Computed values

With r²SCAN+rVV10, we obtain for K3Bi2MnSe6 (C2/m) a saturation magnetization of 0.14 T and a spin polarization P at the Fermi energy of 100 %.
Calculations on NbYON2 (Pmc21) with HSE06 hybrid DFT yield a theoretical E_g (direct) of 3.30 eV and a theoretical band-gap energy (incl. SOC) of 3.20 eV.
Calculations on AuPdBaSb2 (P21/m) with r²SCAN+rVV10 yield a reflectivity at 450 nm of 43 %, a reflectivity at 550 nm of 42 %, a reflectivity at 633 nm of 43 % and a reflectivity at 650 nm of 44 %.
With r2SCAN meta-GGA, we obtain for AgY2La (P4/mmm) (remark: metallic, and in good metals electrons carry most of the heat) a B/G ratio of 1.81, a longitudinal sound velocity v_L of 3.56 km/s, a transverse speed of sound of 2.01 km/s, an average sound velocity of 2.24 km/s, a T_D of 215 K and a minimum phonon thermal conductivity of 0.44 W/(m·K).
Calculations on Ni7Si8 (P2/m) with r2SCAN meta-GGA yield an average Ni Bader charge of -0.53 e and an average Si Bader charge of 0.46 e.
Calculations on thortveitite-type In2Si2O7 with r2SCAN meta-GGA yield an oxygen 2p occupation number per atom of 5.1 and a centre of gravity of the occupied O 2p states with respect to the top of the valence band of -2.33 eV.
With r2SCAN meta-GGA, we obtain for HfMnMgS4 (Imma) a d_NN(Mg–S) of 2.42 Å, a d_NN(Hf–S) of 2.53 Å and a d_NN(Mn–S) of 2.55 Å.
Calculations on Pt8Y2Sb (Amm2) with r2SCAN meta-GGA yield a principal EFG component V_zz at the Y site of -5.99 ×10²¹ V/m², an asymmetry parameter η of the Y EFG tensor of 0.15, a principal EFG component V_zz at the Sb site of -13.7 ×10²¹ V/m², an asymmetry parameter η of the Sb EFG tensor of 0.60, a Sb quadrupolar coupling constant C_Q (absolute value) of 180 MHz and a highest pure quadrupole resonance frequency of antimony of 50.9 MHz.